Simulation summary

Compound  Symmetry  Theory  Result
Cs₃Rb₂NpO₆  C2/m  DFT (r2SCAN)  per-atom electron population of the occupied Np(5f) states 3.5; barycentre of the filled part of the Np 5f band referenced to the valence band edge Ev -1.61 eV; per-atom electron population of the occupied O(2p) states 4.8; barycentre of the filled part of the O 2p band referenced to the valence band edge Ev -1.44 eV
Fe₂Nb₂O₇  C2/m  r2SCAN+U  per-atom electron population of the occupied Fe(3d) states 6.1; barycentre of the filled part of the Fe 3d band referenced to the valence band edge Ev -3.49 eV; per-atom electron population of the occupied Nb(4d) states 2.6; barycentre of the filled part of the Nb 4d band referenced to the valence band edge Ev -5.36 eV; per-atom electron population of the occupied O(2p) states 4.9; barycentre of the filled part of the O 2p band referenced to the valence band edge Ev -4.17 eV